We ran r2SCAN+U+rVV10 on C22H34CoN2O20Zn [P-1] and found that its N 2p orbital occupancy per atom is 3.7, its occupied N 2p band center relative to the valence band maximum is -7.35 eV, its H 1s orbital occupancy per atom is 0.5, its occupied H 1s band center relative to the valence band maximum is -6.43 eV, its Zn 3d orbital occupancy per atom is 10 and its occupied Zn 3d band center relative to the valence band maximum is -3.81 eV.
When HfZrB4 [P6/mmm] is calculated with r²SCAN, the Hf 5d orbital occupancy per atom is 3.0, the occupied Hf 5d band center relative to the Fermi level is -4.31 eV, the Zr 4d orbital occupancy per atom is 3.0, the occupied Zr 4d band center relative to the Fermi level is -3.78 eV, the B 2p orbital occupancy per atom is 2.5 and the occupied B 2p band center relative to the Fermi level is -5.12 eV.
When Ag3ZnGa [C2/m] is calculated with r²SCAN, the Ag 4d orbital occupancy per atom is 9.8, the occupied Ag 4d band center relative to the Fermi level is -5.02 eV, the Zn 3d orbital occupancy per atom is 10, the occupied Zn 3d band center relative to the Fermi level is -7.68 eV, the Ga 4s orbital occupancy per atom is 1.3 and the occupied Ga 4s band center relative to the Fermi level is -6.50 eV.
When Mg2ZnAl3 [R-3m] is calculated with r²SCAN, the Zn 3d orbital occupancy per atom is 9.9, the occupied Zn 3d band center relative to the Fermi level is -8.04 eV, the Al 3p orbital occupancy per atom is 2.9 and the occupied Al 3p band center relative to the Fermi level is -3.81 eV.
When Sr8PdGa2 [C2/m] is calculated with r2SCAN+rVV10, the Pd 4d orbital occupancy per atom is 9.8, the occupied Pd 4d band center relative to the Fermi level is -3.07 eV, the Ga 4s orbital occupancy per atom is 1.7, the occupied Ga 4s band center relative to the Fermi level is -5.72 eV, the Ga 4p orbital occupancy per atom is 3.3 and the occupied Ga 4p band center relative to the Fermi level is -0.97 eV.
When wollastonite-type calcium metagermanate is calculated with r²SCAN, the Ge 4s orbital occupancy per atom is 0.6, the occupied Ge 4s band center relative to the valence band maximum is -6.75 eV, the Ge 4p orbital occupancy per atom is 1.0, the occupied Ge 4p band center relative to the valence band maximum is -3.44 eV, the O 2p orbital occupancy per atom is 5.1 and the occupied O 2p band center relative to the valence band maximum is -1.71 eV.
When Ca2Rh2Zn3Ga [Cm] is calculated with r²SCAN, the Ga 4p orbital occupancy per atom is 2.7 and the occupied Ga 4p band center relative to the Fermi level is -2.84 eV.
We ran r²SCAN on LaAg3Sn2 [C2/m] and found that its La 5d orbital occupancy per atom is 2.2, its occupied La 5d band center relative to the Fermi level is -2.34 eV, its La 4f orbital occupancy per atom is 0.2, its occupied La 4f band center relative to the Fermi level is -1.65 eV, its Ag 4d orbital occupancy per atom is 9.8 and its occupied Ag 4d band center relative to the Fermi level is -5.01 eV.
We ran r²SCAN on Ti5Rh2In4 [Pbam] and found that its Ti 3d orbital occupancy per atom is 2.9, its occupied Ti 3d band center relative to the Fermi level is -1.91 eV, its Rh 4d orbital occupancy per atom is 8.3, its occupied Rh 4d band center relative to the Fermi level is -3.47 eV, its In 5s orbital occupancy per atom is 1.1 and its occupied In 5s band center relative to the Fermi level is -6.49 eV.
When cadmium diarsenide (CdAs2) [P21/c] is calculated with r2SCAN+rVV10, the Cd 4d orbital occupancy per atom is 10, the occupied Cd 4d band center relative to the valence band maximum is -8.92 eV, the As 4s orbital occupancy per atom is 1.7, the occupied As 4s band center relative to the valence band maximum is -11.22 eV, the As 4p orbital occupancy per atom is 3.7 and the occupied As 4p band center relative to the valence band maximum is -3.31 eV.
We ran r²SCAN on Sc4PdCu2Al [R-3m] and found that its Al 3p orbital occupancy per atom is 2.8 and its occupied Al 3p band center relative to the Fermi level is -2.28 eV.
When Mg6NiAg5 [Immm] is calculated with r²SCAN, the Ni 3d orbital occupancy per atom is 9.1, the occupied Ni 3d band center relative to the Fermi level is -1.35 eV, the Ag 4d orbital occupancy per atom is 9.9 and the occupied Ag 4d band center relative to the Fermi level is -5.40 eV.